Calculated properties

When monoclinic NaSnF₅ (C2/c) is calculated with HSE06, the calculated band-gap energy is 6.96 eV.
We ran HSE06 on HgAu2SnS4 (I-42m) (remark: without spin-orbit coupling) and found that its calculated band-gap energy is 0.00 eV.
When KZnBe3F9 (P-6c2) is calculated with r²SCAN+rVV10, the calculated band-gap energy is 6.90 eV.
When NiBi (P63/mmc) is measured, the band gap is 0 eV (B8_1, a metal, no gap). When NiAs-type NiBi (P63/mmc) is calculated with r²SCAN, the calculated band-gap energy is 0.00 eV.